Calculated properties

gas-phase reaction P(NEtMe)3 → PH(NEtMe)2 + MeN=CHMe / PBE0-D3(BJ) (remark: not checked against measurements) / enthalpy of reaction at 298 K 98.3 kJ/mol / entropy of reaction at 298 K and 1 bar 190 J/(mol K)
gas-phase reaction PtCl2(CO)2 → PtCl2(CO) + CO / r²SCAN-D4//PBE0-D3(BJ) (remark: not checked against measurements) / enthalpy of reaction at 298 K 188.5 kJ/mol
the gas-phase reaction Al(hfac)Cl2 → AlCl2 + hfac, hfac: hexafluoroacetylacetonate / r²SCAN-D4//PBE0-D3(BJ) (remark: not checked against measurements) / enthalpy of reaction at 298 K 562.2 kJ/mol
the gas-phase oxidative addition IrCl(CO)2 + H2O → IrH(OH)Cl(CO)2 / r²SCAN-D4//ωB97X-D3(BJ) (remark: the same calculation in ωB97M-V missed its lab check on transition metals' reaction enthalpies) / ΔH$_{rxn}$ at 298 K -51.0 kJ/mol
gas-phase reaction NCCHO → NCCO + H / rev-vdW-DF2//PBE0-D3(BJ) (remark: not checked against measurements) / enthalpy of reaction at 298 K 362.7 kJ/mol
gas-phase reaction Ge(hmds)2 + NH3 → Ge(NH2)(hmds) + SiMe3(NHSiMe3), hmds: bis(trimethylsilyl)amido / ωB97M(2)//PBE0-D3(BJ) (remark: not checked against measurements) / enthalpy of reaction at 298 K -9.6 kJ/mol
gas-phase reaction ZnCl(OEt) → ZnHCl + MeCHO / PBE0-D3(BJ) (remark: not checked against measurements) / enthalpy of reaction at 298 K 84.9 kJ/mol / entropy of reaction at 298 K and 1 bar 144 J/(mol K)
gas-phase reaction Al(N(CH3)2)2(CH3O) → AlH(N(CH3)2)2 + HCHO / RPBE//PBE0-D3(BJ) (remark: not checked against measurements) / enthalpy of reaction at 298 K 166.2 kJ/mol
gas-phase reaction GeMe3(NEtMe) → GeMe3(NHMe) + C2H4 / r²SCAN-D4//PBE0-D3(BJ) (remark: not checked against measurements) / enthalpy of reaction at 298 K 81.2 kJ/mol
gas-phase reaction In(acac)3 + H2O → In(OH)(acac)2 + Hacac, acac: acetylacetonato / r²SCAN-D4//PBE0-D3(BJ) (remark: not checked against measurements) / enthalpy of reaction at 298 K 81.4 kJ/mol
the gas-phase reaction CH2CCHC(CH2)OH → CH2CCCCH2 + H2O / r²SCAN-D4//PBE0-D3(BJ) (remark: not checked against measurements) / enthalpy of reaction at 298 K 128.1 kJ/mol
the gas-phase reaction WI3 → WI2 + I / r²SCAN-D4//PBE0-D3(BJ) (remark: not checked against measurements) / enthalpy of reaction at 298 K 295.1 kJ/mol
protolytic elimination of HCl from WCl$_{6}$ + N$_{2}$H$_{4}$ to form W(NH$_{2}$NH)Cl$_{5}$ in the gas phase / CCSD(T)//ωB97X-D3(BJ) (remark: the same calculation in ωB97M-V missed its lab check on transition metals' reaction enthalpies) / ΔH$_{rxn}$ at 298 K -69.7 kJ/mol
gas-phase insertion reaction of SiH$_{2}$ with Ta(CH$_{3}$)$_{3}$Cl$_{2}$ giving Ta(SiH$_{2}$Cl)(CH$_{3}$)$_{3}$Cl / ωB97M-V//ωB97X-D3(BJ) (remark: this method missed its lab check on transition metals' reaction enthalpies; the bond is only partly broken in the product) / ΔH$_{rxn}$ at 298 K -147.9 kJ/mol / Gibbs free energy change for the reaction at 100 °C and 1 bar -85.8 kJ/mol / Gibbs free energy change for the reaction at 200 °C and 1 bar -69.9 kJ/mol / Gibbs free energy change for the reaction at 300 °C and 1 bar -54.3 kJ/mol / Gibbs free energy change for the reaction at 400 °C and 1 bar -39.0 kJ/mol
gas-phase reaction RuH2(CO)4 + NH3 → RuH(NH2)(CO)4 + H2 / PBE0-D3(BJ) (remark: not checked against measurements) / enthalpy of reaction at 298 K 102.7 kJ/mol / entropy of reaction at 298 K and 1 bar -18 J/(mol K)
gas-phase reaction Si(CH3)2(N(CH3)2)2 + B(OH)(OSiH3)2 → Si(CH3)2(N(CH3)2)(OB(OSiH3)2) + HN(CH3)2, second reactant: a molecular model of boron's hydroxyl; surface modeled: silica / ωB97M-V//ωB97X-D3(BJ) (remark: not checked against measurements) / ΔH$_{rxn}$ at 298 K -59.3 kJ/mol / Gibbs free energy change for the reaction at 100 °C and 1 bar -56.8 kJ/mol / Gibbs free energy change for the reaction at 200 °C and 1 bar -55.7 kJ/mol / Gibbs free energy change for the reaction at 300 °C and 1 bar -54.5 kJ/mol / Gibbs free energy change for the reaction at 400 °C and 1 bar -53.1 kJ/mol
gas-phase reaction cyclo[C(CH2CH3)(SiCl3)CHCHCHCH] → cyclo[C(CHCH3)CHCHCHCH] + SiHCl3 / r²SCAN-D4//PBE0-D3(BJ) (remark: not checked against measurements) / enthalpy of reaction at 298 K 111.9 kJ/mol
gas-phase silylation Ir(acac)(cod) + Si2H6 → Ir(SiH3)(cod) + SiH3OC(CH3)(CHC(CH3)(O)), acac: acetylacetonate, cod: 1,5-cyclooctadiene / ωB97M-V//ωB97X-D3(BJ) (remark: not checked against measurements) / ΔH$_{rxn}$ at 298 K 117.6 kJ/mol / Gibbs free energy change for the reaction at 100 °C and 1 bar 101.4 kJ/mol / Gibbs free energy change for the reaction at 200 °C and 1 bar 97.2 kJ/mol / Gibbs free energy change for the reaction at 300 °C and 1 bar 93.0 kJ/mol / Gibbs free energy change for the reaction at 400 °C and 1 bar 88.8 kJ/mol
gas-phase reaction PBr3 + H2O → PBr2(OH) + HBr / r²SCAN-D4//PBE0-D3(BJ) (remark: not checked against measurements) / enthalpy of reaction at 298 K -13.2 kJ/mol
the gas-phase protolysis Ga(CH3)3 + HCOOH → Ga(HCOO)(CH3)2 + CH4 / CCSD(T)//ωB97X-D3(BJ) / ΔH$_{rxn}$ at 298 K -158.4 kJ/mol
gas-phase reaction Sr(acac)2 + H2O → Sr(OH)(acac) + Hacac, acac: acetylacetonato / CCSD(T)//PBE0-D3(BJ) (remark: not checked against measurements) / enthalpy of reaction at 298 K 130.3 kJ/mol
gas-phase reaction cyclo[C(CH2CH3)CH2CH2CH2CH2CH] → cyclo[C(CH2)CH2CH2CH2CH2CH] + CH3 / r²SCAN-D4//PBE0-D3(BJ) / enthalpy of reaction at 298 K 275.0 kJ/mol
gas-phase reaction SiH3(OSiH3) → SiH2 + SiH3(OH) / PBE0-D3(BJ) (remark: not checked against measurements) / enthalpy of reaction at 298 K 330.5 kJ/mol / entropy of reaction at 298 K and 1 bar 150 J/(mol K)
gas-phase abstraction Pt(CH3)2(cod) + OH → Pt(cyclo[CH2CH2CHCHCH2CHCHCH])(CH3)2 + H2O, cod: 1,5-cyclooctadiene / PBE0-D3(BJ)//ωB97X-D3(BJ) (remark: the same calculation in ωB97M-V missed its lab check on transition metals' reaction enthalpies) / ΔH$_{rxn}$ at 298 K -119.7 kJ/mol
gas-phase reaction NbOCl3 → NbCl3 + O / optB88-vdW//PBE0-D3(BJ) (remark: not checked against measurements) / enthalpy of reaction at 298 K 784.5 kJ/mol
gas-phase reaction Be(NEt2)2 → Be(NHEt)(NEt2) + C2H4 / PBE0-D3(BJ) (remark: not checked against measurements) / enthalpy of reaction at 298 K 90.6 kJ/mol / entropy of reaction at 298 K and 1 bar 159 J/(mol K)
gas-phase reaction ScBr3 + NH3 → ScBr2(NH2) + HBr / r²SCAN-D4//PBE0-D3(BJ) (remark: not checked against measurements) / enthalpy of reaction at 298 K 92.4 kJ/mol
gas-phase reaction NiF2 + NH3 → NiF(NH2) + HF / r²SCAN-D4//PBE0-D3(BJ) (remark: not checked against measurements) / enthalpy of reaction at 298 K 33.5 kJ/mol
gas-phase reaction CrCp2 + HF → CrCpF + CpH / PBE0-D3(BJ) (remark: not checked against measurements; a ground state's spin is unsure) / enthalpy of reaction at 298 K 44.5 kJ/mol / entropy of reaction at 298 K and 1 bar 60 J/(mol K)
the gas-phase reaction Al(C2H5)2Br → Al(C2H5)Br + C2H5 / rev-vdW-DF2//PBE0-D3(BJ) (remark: not checked against measurements) / enthalpy of reaction at 298 K 294.9 kJ/mol
gas-phase ligand exchange Ir(acac)(CO)2 + SiH3N(CH3)2 → Ir(N(CH3)2)(CO)2 + SiH3OC(CH3)(CHC(CH3)(O)), acac: acetylacetonate / r²SCAN-D4//ωB97X-D3(BJ) (remark: not checked against measurements) / ΔH$_{rxn}$ at 298 K 123.1 kJ/mol
protolytic elimination of HCl from SiCl$_{4}$ + CH$_{3}$CH(CH$_{3}$)OH to form SiCl$_{3}$OCH(CH$_{3}$)$_{2}$ in the gas phase / PW6B95-D3(BJ)//ωB97X-D3(BJ) / ΔH$_{rxn}$ at 298 K -31.3 kJ/mol